formula, symmetry, functional, remark, result
trigonal CsHKP, P3m1, GGA-PBEsol, -, hole effective mass (harmonic mean over directions) 1.405 m_0; elastic stiffness constant C11 25.62 GPa; elastic stiffness constant C12 14.66 GPa; elastic stiffness constant C13 3.95 GPa; elastic stiffness constant C33 10.30 GPa
tetragonal ordered Ga0.2Al0.8Sb, I-4, MN15-L, -, hole effective mass (harmonic mean over directions) 0.212 m_0
monoclinic yttrium orthoniobate (YNbO4), P21/c, GGA-PBEsol, -, hole effective mass (harmonic mean over directions) 4.313 m_0; polycrystalline shear modulus in the Voigt-Reuss-Hill approximation 84.65 GPa; Hill Young's modulus EH 219.5 GPa; Voigt-Reuss-Hill Poisson ratio ν_VRH 0.296; vL (polycrystal) 7.468 km/s
trigonal Be3Cd3Se2Te4, P3m1, GGA-PBEsol, -, hole effective mass (harmonic mean over directions) 0.230 m_0; polycrystalline shear modulus in the Voigt-Reuss-Hill approximation 17.80 GPa; Hill Young's modulus EH 47.64 GPa; elastic stiffness constant C11 66.06 GPa; elastic stiffness constant C12 34.75 GPa
GdSc5TeO12, P1, HSE, doubtful, hole effective mass (harmonic mean over directions) 2.871 m_0
tetragonal As2LuO8Sc, I-4, mBEEF, -, hole effective mass (harmonic mean over directions) 1.824 m_0; mixing energy relative to LuAsO4 and ScAsO4 in the I41/a structure 4.257 meV per atom
monoclinic Au3CuF8, C2/m, r2SCAN+D3(BJ), -, hole effective mass (harmonic mean over directions) 1.261 m_0; highest Gamma-point phonon wavenumber of the calculated cell 499.4 1/cm
monoclinic Cd3HfMg3O8, C2/m, HLE16, doubtful, hole effective mass (harmonic mean over directions) 1.040 m_0
TlGa4AlP6, P3m1, r²SCAN, -, hole effective mass (harmonic mean over directions) 0.300 m_0
KLiMgTe2, P3m1, r²SCAN, -, hole effective mass (harmonic mean over directions) 0.702 m_0
monoclinic scandium orthoniobate (ScNbO4), C2/m, SCAN+rVV10, doubtful, hole effective mass (harmonic mean over directions) 5.458 m_0
rhombohedral Br6GaRb2Y, R-3, vdW-DF3-opt1, doubtful, hole effective mass (harmonic mean over directions) 0.838 m_0
orthorhombic Br3Cl2Cs2OTa, Fmm2, GGA-PBEsol, -, hole effective mass (harmonic mean over directions) 1.069 m_0; highest Gamma-point phonon wavenumber of the calculated cell 910.2 1/cm; mixing energy relative to Cs2TaOCl5 and Cs2TaOBr5 in the I4mm structure -0.229 meV per atom
monoclinic I4LiSc, P2/m, TASK, doubtful, hole effective mass (harmonic mean over directions) 0.937 m_0
monoclinic Pt2S6Ti, C2/m, HSE06+D3(BJ), doubtful, hole effective mass (harmonic mean over directions) 0.918 m_0
rhombohedral ordered AlSe0.5S0.5, R3m, GAM, -, hole effective mass (harmonic mean over directions) 0.603 m_0
KPtO6I, P312, GGA-PBEsol, doubtful: two programs disagree under PBEsol, hole effective mass (harmonic mean over directions) 5.604 m_0
tetragonal AsGa2InP2, I-4m2, GGA-PBEsol, -, hole effective mass (harmonic mean over directions) 0.128 m_0; polycrystalline shear modulus in the Voigt-Reuss-Hill approximation 41.52 GPa; Hill Young's modulus EH 104.6 GPa; elastic stiffness constant C11 135.2 GPa; elastic stiffness constant C12 27.83 GPa
CsTaOI3Br, P1, rVV10, -, hole effective mass (harmonic mean over directions) 0.762 m_0; polycrystalline shear modulus in the Voigt-Reuss-Hill approximation 12.53 GPa; Hill Young's modulus EH 31.16 GPa; Voigt-Reuss-Hill Poisson ratio ν_VRH 0.244
hexagonal BrFr6ISe2, P-6m2, r²SCAN, doubtful, hole effective mass (harmonic mean over directions) 3.873 m_0
rhombohedral Al3InMg2Se8, R-3m, r2SCAN+D3(BJ), doubtful, hole effective mass (harmonic mean over directions) 1.162 m_0
tetragonal MgS4SiTl2, I-42m, GGA-PBEsol, -, hole effective mass (harmonic mean over directions) 0.613 m_0; polycrystalline shear modulus in the Voigt-Reuss-Hill approximation 10.04 GPa; Hill Young's modulus EH 27.48 GPa; elastic stiffness constant C11 55.43 GPa; elastic stiffness constant C12 19.04 GPa
Mg2SiGeSe6, R3, r²SCAN, -, hole effective mass (harmonic mean over directions) 0.523 m_0
monoclinic Ca2MgS3, Cc, vdW-DF-cx, doubtful, hole effective mass (harmonic mean over directions) 5.001 m_0
tetragonal GeHgNa2Se4, I-42m, GGA-PBEsol, -, hole effective mass (harmonic mean over directions) 0.806 m_0; polycrystalline shear modulus in the Voigt-Reuss-Hill approximation 11.31 GPa; Hill Young's modulus EH 29.95 GPa; elastic stiffness constant C11 37.92 GPa; elastic stiffness constant C12 25.93 GPa
Au6TaNbS8, P-4m2, r²SCAN, -, hole effective mass (harmonic mean over directions) 0.513 m_0; highest Gamma-point phonon wavenumber of the calculated cell 383.7 1/cm
hexagonal CsSe4TlY2, P-6m2, r²SCAN, -, hole effective mass (harmonic mean over directions) 0.718 m_0
monoclinic La3SSe2Te3Tl3, Cm, GGA-PBEsol, -, hole effective mass (harmonic mean over directions) 0.299 m_0; polycrystalline shear modulus in the Voigt-Reuss-Hill approximation 18.14 GPa; Hill Young's modulus EH 46.23 GPa; highest Gamma-point phonon wavenumber of the calculated cell 202.5 1/cm; mixing energy relative to LaTlSeTe and LaTlSTe in the R3m structure 0.296 meV per atom; Voigt-Reuss-Hill Poisson ratio ν_VRH 0.274
Rb2TlTaSe4, I-42m, LDA, -, hole effective mass (harmonic mean over directions) 0.909 m_0
monoclinic Cs2GaInSe4, C2, LDA, doubtful, hole effective mass (harmonic mean over directions) 0.999 m_0
rhombohedral CsKS, R-3m, r²SCAN, -, hole effective mass (harmonic mean over directions) 3.385 m_0
tetragonal Ba2ClLuO3, P4/nmm, OFR2, -, hole effective mass (harmonic mean over directions) 1.490 m_0